Simulation summary

According to rev-vdW-DF2, Sn2SeS (space group Pm) (superlattice with a 3 + 3 repeat) has a volume per atom of 25.6 Å³/atom.